DFT results

Q: What does r2SCAN give for a TiCoP(210) slab (space group Pnma) (nonmagnetic calculation)?
A: The E_vac − E_F is 4.3 eV.